Calculated properties

a-InGaZnO4 (cooling rate 270 K/ps), O vacancy holding one H (charge 0; as H on metal; the missing O was bonded to 1 In, 1 Ga and 1 Zn; nearest metals Zn at 1.7 Å, In at 2.1 Å, Ga at 2.5 Å, Zn at 3.2 Å and Zn at 3.5 Å) by r2SCAN (remark: not checked against measurements; a learned potential made the glass; this form is never the stable one in HSE06) → standard deviation of the complete electron paramagnetic resonance line shape from hyperfine coupling to indium, gallium and hydrogen nuclei 103.5 mT, standard deviation σ of the entire In, Ga and H hyperfine pattern in ESR after removing the nucleus with the largest contribution 11.4 mT, unpaired-spin participation ratio relative to the cell size (about 170 atoms) 0.046